CuUI6 (C2) | r²SCAN+rVV10 shifted to the HSE06 gap | refractive index at long wavelengths 2.47 | electronic permittivity 6.12 | refractive index at 589 nm 2.53 | birefringence at long wavelengths 0.329 | birefringence at 589 nm 0.393 | onset of direct absorption at 1 per μm 1.38 eV
RbLaF4 (P4/mmm) | r²SCAN shifted to the HSE06 gap | refractive index at long wavelengths 1.48 | electronic permittivity 2.20 | refractive index at 589 nm 1.49 | birefringence at long wavelengths 0.010 | birefringence at 589 nm 0.010 | Abbe number 95
simmonsite (Na2LiAlF6) | r²SCAN shifted to the HSE06 gap | refractive index at long wavelengths 1.36 | electronic permittivity 1.85 | refractive index at 589 nm 1.37 | birefringence at long wavelengths 0.001 | birefringence at 589 nm 0.001 | Abbe number 140
CaGa2P2 (P6_3/mmc) | r²SCAN shifted to the HSE06 gap | refractive index at long wavelengths 3.19 | electronic permittivity 10.2 | refractive index at 589 nm 3.71 | birefringence at long wavelengths 0.107 | birefringence at 589 nm 0.364 | onset of direct absorption at 1 per μm 1.82 eV
C6H16CoN10O8 (P-1) | r²SCAN+rVV10 shifted to the HSE06 gap | refractive index at long wavelengths 1.61 | electronic permittivity 2.60 | refractive index at 589 nm 1.63 | birefringence at long wavelengths 0.205 | birefringence at 589 nm 0.213 | Abbe number 69
C8H4F4N2O (P-1) | r²SCAN+rVV10 shifted to the HSE06 gap | refractive index at long wavelengths 1.73 | electronic permittivity 2.98 | refractive index at 589 nm 1.77 | birefringence at long wavelengths 0.500 | birefringence at 589 nm 0.560 | Abbe number 23
WMo3Se2S6 (P3m1) | r²SCAN+rVV10 shifted to the HSE06 gap | refractive index at long wavelengths 3.49 | electronic permittivity 12.2 | refractive index at 589 nm 4.45 | birefringence at long wavelengths 0.778 | birefringence at 589 nm 1.737 | onset of direct absorption at 1 per μm 1.94 eV
CaMn4O8 (C2/m) | r²SCAN+U shifted to the HSE06 gap | refractive index at long wavelengths 2.08 | electronic permittivity 4.31 | refractive index at 589 nm 2.16 | birefringence at long wavelengths 0.325 | birefringence at 589 nm 0.371 | Abbe number 17